{"compound": "amorphous SiO₂ surface with 4.1 OH groups per nm²", "system": "band of the antisymmetric C-H stretch of CH3 bonded to C (4 modes per cell) at the reacting site after the step O-H* + SiMe3(NEt2) → O-SiMe2(NEt2)* + CH4, 1.5 nm² surface cell", "method": "DFT-PBEsol", "remark": "not checked against measurements; one small patch, and a learned potential made the glass; the product may have lower forms; rough, from few k-points", "infrared intensity (per cell, summed over both in-plane directions) [km/mol]": 72}